DFT results

1. chalcopyrite AgAlS₂, samarium substitutional on silver, defect formation energy minimized over growth conditions: r2SCAN with HSE06 band edges formation energy E_f of the defect with charge +2 for a Fermi level at the top of the valence band -0.95 eV, formation energy E_f of the defect with charge +1 for a Fermi level at the top of the valence band 1.25 eV, formation energy E_f of the defect with charge 0 for a Fermi level at the top of the valence band 3.99 eV, formation energy E_f of the defect with charge -1 for a Fermi level at the top of the valence band 7.26 eV, formation energy E_f of the defect with charge -2 for a Fermi level at the top of the valence band 10.65 eV
2. Ba₂CaPd₃O₆ (space group Fmmm, no. 69), (111) face, O-terminated, with CaPdO beneath: r²SCAN surface energy γ 0.96 J/m2
3. Ni₂HfSb (space group P6₃/mmc, no. 194), Niᵢ migration, path: the easiest that leads in all three directions: r2SCAN on a learned potential's paths migration barrier Em for 3D percolation 3.32 eV
4. ScAl3N4 (space group Cm), (11-1) surface, ending in ScAlN2 over Al2N2, from the bulk band edges: r²SCAN ionization potential 4.29 eV